SnZnTe2 [P-6m2]; LDA (remark: without LO-TO splitting); highest-frequency Γ mode without LO–TO splitting 216 cm⁻¹
CaMgFeH6 [F-43m], +1.5% biaxial strain in the (110) plane, other dimensions held; PBEsol (remark: without LO-TO splitting); highest-frequency Γ mode without LO–TO splitting 1797 cm⁻¹